First-principles data

N1 O1 Se2 (P1̄), pressurized to 0.5 GPa by HSE06+D3(BJ) => lowest optical phonon frequency at Γ (imaginary shown as negative) 39.86 cm-1
Pb5Ge3Si2 (R3m) by r2SCAN+rVV10 => average DOS within approximately ±0.2 eV of the Fermi level 0.379 states/eV per atom
Ag1 Al1 Ge1 S4 (I4̄) by DFT (LDA) => formation energy per atom -0.66 eV atom⁻¹
Ag1 Cr4 Ni1 S8 (F4̄3m), with the lattice vectors of AgCr₄NiSe₈ by hybrid DFT (HSE06) (remark: doubtful) => largest on-site spin moment 3.118 μ_B
Al4 N1 P2 Sb1 (P4̄m2), (110) plane strained biaxially by -1.6% by hybrid DFT (HSE06) (remark: without LO-TO splitting) => top zone-centre optical mode 507 cm-1
B4 Ti1 V1 (Immm) by optB88-vdW (remark: doubtful: it includes the strain energy of another functional's geometry) => formation energy per atom -0.88 eV atom⁻¹
As1 Ba1 Li1 (P6̄m2) by PET-OMAD-S (machine-learned potential) (remark: without LO-TO splitting) => top zone-centre optical mode 346 cm-1
Li1 O8 Ta3 (C2/c) by DFT (r2SCAN) => ε∞ (isotropic average) 4.717, zero-frequency electronic refractive index (directional average) 2.172
La1 Sc4 (I4/mmm) by DFT (r2SCAN) => polycrystalline shear wave velocity 1.936 km/s, elastic-constant Debye temperature TD 215.3 K
Cs4 P2 Zn1 (R3̄m) by HISS+SOC => calculated energy gap 1.71 eV
Ga3 Hf2 Ir3 Mg3 Ti1 (Imm2) by DFT-PBEsol => arithmetic mean of the Voigt and Reuss shear moduli 56.08 GPa, Hill-averaged Young's modulus 150.3 GPa, highest phonon frequency at q = 0 for the cell used in the calculation 357.6 cm-1, mixing enthalpy with respect to F4̄3m MgTiIrGa and F4̄3m MgHfIrGa -0.368 meV per atom, polycrystalline Poisson's ratio ν (Hill average) 0.340, isotropic aggregate VP 4.541 km/s
I1 Li1 Ni2 O6 (R3) by mTASK => largest on-site spin moment 1.738 μ_B